Computed values

1. Pd4SnSb3 (Imm2): r²SCAN CIELAB lightness 86, CIELAB a* -1, b* (CIELAB color) 12, C*<sub>ab</sub> 12
2. BaIn<sub>11</sub>Ga (C2/m, #12): r²SCAN Ba 5d contribution to N(E<sub>F</sub>) in states per eV per Ba atom 0.45, In 5s contribution to N(E<sub>F</sub>) in states per eV per In atom 0.12, In 5p contribution to N(E<sub>F</sub>) in states per eV per In atom 0.31, Ga 4s contribution to N(E<sub>F</sub>) in states per eV per Ga atom 0.13, Ga 4p contribution to N(E<sub>F</sub>) in states per eV per Ga atom 0.30